Se1 V1 [P6_3/mmc], +2% [0001] uniaxial strain | BLYP (remark: not the ground state; without LO-TO splitting) | highest Γ-point phonon frequency: 226 cm⁻¹